First-principles data

| Formula | System | Method | Remark | Incorporation energy per Ca dopant from rocksalt CaO, with monoclinic ZrO<sub>2</sub> as by-product [eV per Ca] | Change in vacuum-level discontinuity on dopant incorporation (surface near the dopants minus remote surface) [eV] |
|---|---|---|---|---|---|
| m-ZrO<sub>2</sub> (-111) slab in vacuum (P21/c, 6 cation layers) | Ca-doped in the top cation layer, 1 Ca on Zr sites and 1 oxygen vacancy per 44 Å², unpassivated | LDA on r²SCAN+rVV10 geometries | not checked against measurements | -0.595 | -0.81 |